Simulation summary

| Formula | Space group | System | Functional | Remark | Distance from the In atom to its nearest neighbour, Se (charge -2) [Å] | Displacement of the In atom from the lattice site (charge -2) [Å] |
|---|---|---|---|---|---|---|
| As2Se3 | C2/m, No. 12 | In substitutional on As (In_As), 4i Wyckoff site, 6 Se neighbours, mean distance 2.68 Å | r²SCAN+rVV10 | this charge state isn't settled | 2.72 | 0.19 |